Calculated properties

Formula	Case	Method	Remark	Result
bare InP(110)	-	HSE06+D3(BJ)//r2SCAN+rVV10	a thin slab's edges, which may be those of its other face	valence band maximum relative to the vacuum level -5.60 eV; conduction band minimum relative to the vacuum level -3.91 eV
amorphous In-Ga-Zn oxide (In:Ga:Zn = 1:3:2)	Ga atom (bonded to 4 O; 2.72 Å from the defect) at interstitial H (charge -1; as H on metal; nearest metals In at 1.8 Å, Ga at 2.7 Å, Ga at 2.7 Å, Zn at 2.8 Å and Zn at 2.9 Å)	DFT-r2SCAN	not checked against measurements; a learned potential made the glass; usually not the lowest form at this charge; without the cell's charged background, about 0.2 eV higher per unit of positive charge; with the core hole its sign may differ	initial-state Ga 1s binding-energy shift (relative to its element's mean in the defect-free film) 0.47 eV; initial-state Ga 1s binding-energy shift (relative to the same atom without the defect) 0.01 eV
bilayer of α-In2Se3 (fourfold side down) with its upper layer shifted 5/12 of the cell's long diagonal from AbBcA AcCbA stacking	sites lettered from the bottom, anions in capitals, AbBcA BaAcB is at 1/3	r2SCAN+rVV10	not checked against measurements; rough, as the gap is nearly or fully closed; a layer's own planes slip at some shifts, so it may keep its form only by symmetry	energy relative to AbBcA BaAcB stacking 10.11 meV per unit cell; interlayer spacing between the facing atomic planes 3.161 Å; electrostatic potential step (vacuum above minus below) -2490.7 mV
one Pd atom on free-standing graphene with a Stone-Wales defect	-	r2SCAN+rVV10	not checked against measurements; the highest hop lies on one face, not in the crossing; assumes that the spin changes freely	barrier to pass through the sheet from where it lands 4.55 eV
amorphous ternary oxide containing indium and gallium in a mole ratio of 1 to 1	Ga atom (bonded to 4 O at 1.81 to 1.86 Å) (the lower in coupling of 2 such), pristine, quenched model 2	LAK on r2SCAN geometries	such values missed their lab check; a learned potential made the glass	quadrupole coupling C_Q of ⁷¹Ga -13.3 MHz
bare amorphous InGaZnO4	C atom (bonded to H and 2 C) of intact adsorbed hexafluoroacetylacetone (enol), coverage 0.86 per nm²	r2SCAN+rVV10	one small patch, and a learned potential made the glass; at best metastable, as a reacted form is lower; a bond of the surface opens	bond length C-H 1.08 Å; shortest bond length C-C 1.34 Å; longest bond length C-C 1.50 Å; height above the adsorbate-free surface's top heavy atom 1.4 Å
gas-phase dissociative ionization e⁻ + SiMe2F(NHSiMe3) → SiMe2(NHSiMe3) + F⁺ + 2 e⁻	-	r2SCAN-D4//ωB97X-D3(BJ)	not checked against measurements	thermochemical threshold energy at 0 K 24.30 eV
Si(100)-(2×1) with one OH and one H on each dimer, all OH on the same side of the dimer row	etch step (*Si)2(*SiH)Si(OH) + HBr(g) → (*Si)2(*SiH)SiBr + H2O(g) (HBr replacing OH), cell area 1.18 nm²	r2SCAN+rVV10	-	zero-point correction to the adsorption energy before reaction 0.05 eV; zero-point correction to the reaction energy (from the separated reactants to the separated products) 0.06 eV